MACE-MPA-0 (machine-learned potential) gives A15 Nb3Sn in Pm-3n (-2% uniaxial strain along [111]) (remark: without LO-TO splitting) a top zone-centre optical mode of 154 cm⁻¹.
DFT-PBEsol gives rhombohedral CuYTe2 in R3m (remark: doubtful: the gap is so narrow that the bands may be crossed or inverted) a calculated lowest direct band-gap energy E_dir of 0.456 eV.
DFT-PBEsol gives rhombohedral Na2AgTlBr6 in R3 a ΔEf of -1.00 eV atom⁻¹.
revTPSS predicts that rhombohedral CrMo3Ru2 in R-3m (remark: doubtful: it includes the strain energy of another functional's geometry) has a ΔEf of 0.32 eV atom⁻¹.